DFT results

formula, space group, case, method, remark, result
copper aluminum oxide (CuAlO2), P3m1, -, AM05, doubtful, density of states N(E) averaged over approximately EF ± 0.2 eV 0.234 states/eV per atom
SnGe3Te4, R3m, -, optB88-vdW, without LO-TO splitting, ω_max(Γ) 143 1/cm
hafnium tungsten oxide (HfWO5), C2, -, r²SCAN, -, formation energy -2.93 eV per atom
Al2NP, R3m, -, r²SCAN, -, a 3.461 Å; c-axis length 17.38 Å; density 2.734 g/cm3; average nearest-neighbour interatomic distance 2.027 Å
Cd2SeS, Pmn21, +1% biaxial strain in the (001) plane, r²SCAN, -, direction-averaged hole mass mh (harmonic mean) 0.296 mₑ; strain energy per atom 0.724 meV/atom; average in-plane stress (tensile positive) 0.430 GPa
CSi9, I-4m2, -, PBE, doubtful, density of states N(E) averaged over approximately EF ± 0.2 eV 0.037 states/eV per atom
tungsten molybdenum telluride (WMoTe4), -, "2D sheet, -2% biaxial strain in its plane", PBEsol, -, lowest q = 0 optical phonon frequency ν_opt (minus sign if imaginary) 78.05 1/cm
Hf2TaS5Se, Cm, -, LDA, -, density of states N(E) averaged over approximately EF ± 0.2 eV 0.298 states/eV per atom